DFT results

We ran TM on In2B2Al3As7 (R3m) and found that its formation energy is 0.0 eV per atom.

We ran r2SCAN+rVV10 on ordered PbSe0.5Te0.5 (Imma) (remark: doubtful: it includes the strain energy of another functional's geometry) and found that its formation energy is -0.6 eV per atom.

When Zn2Ba2PAsO (Cm) is calculated with SevenNet-0+D3(BJ) (machine-learned potential), the formation energy is -1.2 eV per atom.

We ran SevenNet-l3i5 (machine-learned potential) on CuNb (P4/nmm) and found that its formation energy is 0.1 eV per atom.

When Ga4InNaSe8 (P-42m) is calculated with HSE06 (remark: doubtful: it includes the strain energy of another functional's geometry), the formation energy is -0.8 eV per atom.

When Ag7Si2 (P-3m1) is calculated with WC (remark: doubtful: it includes the strain energy of another functional's geometry), the formation energy is 0.1 eV per atom.

When CdLi2GeSe2Te2 (Aem2) is calculated with PET-OMAD-S+D3(BJ) (machine-learned potential), the formation energy is -0.5 eV per atom.

When Mg2AgAlSe4 (I-42m) is calculated with r²SCAN, the formation energy is -1.1 eV per atom.

When CaPAsO6 (P312) is calculated with HSE06, the formation energy is -2.2 eV per atom.

When NiAl2Mn2Co3 (P-4m2) is calculated with r²SCAN (remark: doubtful: it includes the strain energy of another functional's geometry), the formation energy is -0.4 eV per atom.

When RuRe3 (P21/m) is calculated with PBEsol, the formation energy is 0.1 eV per atom.

We ran HSE06 on NbTaPdTe6 (Cm) (remark: doubtful: it includes the strain energy of another functional's geometry) and found that its formation energy is -0.5 eV per atom.

We ran r²SCAN on In3Au3Ni3Cu (P3m1) (remark: doubtful: it includes the strain energy of another functional's geometry) and found that its formation energy is -0.1 eV per atom.

We ran r²SCAN on Au2NiSn (P4/mmm) and found that its formation energy is 0.1 eV per atom.

When Al6PtNi3La (Amm2) is calculated with r2SCAN-L (remark: doubtful: it includes the strain energy of another functional's geometry), the formation energy is -0.7 eV per atom.

We ran BEEF-vdW on Hg4SnSe2Te3 (R3m) (remark: doubtful: it includes the strain energy of another functional's geometry) and found that its formation energy is 0.0 eV per atom.